First-principles data

the reaction RuO(dmpd)* → Ru(dmpd)* + O* on Ru(0001) (dmpd: 2,4-dimethylpentadienyl) was studied in rev-vdW-DF2 (remark: this method puts whole depositions too far uphill), where its ΔE of reaction with adsorbates at infinite separation equals -0.22 eV.

an unsupported 8-cation-layer ZrO2 (110) slab cleaved from the monoclinic P21/c phase (O adatoms bound as peroxide, 1 per 39 Å² on each surface) was studied in HSE06 on r²SCAN+rVV10 geometries (remark: this method missed its lab check; the k-mesh can miss a band edge), where its ionization energy from the bulk VBM averaged over both surfaces equals 7.25 eV.

Within RPBE//rev-vdW-DF2, cubic RuO4 (remark: not checked against measurements) is found to have a ΔfG at T = 200 °C, harmonic, referenced to Ru(s) + O2(g) at p(O2) = 1 bar of -0.325 eV per atom, a ΔfG at T = 300 °C, harmonic, referenced to Ru(s) + O2(g) at p(O2) = 1 bar of -0.264 eV per atom and a ΔfG at T = 400 °C, harmonic, referenced to Ru(s) + O2(g) at p(O2) = 1 bar of -0.204 eV per atom.

Within RPBE on r²SCAN+rVV10 geometries, one Sn atom on free-standing monolayer 1H-WS2 with two neighbouring empty S columns (remark: the same calculation in r2SCAN+rVV10 missed its lab check; a lower state that displaces an atom of the sheet isn't counted) is found to have an E_bind at the most favourable binding site, free-atom reference, positive when bound of 2.50 eV and an energy of the most strongly bound site measured from the adatom state on the pristine sheet of -2.03 eV.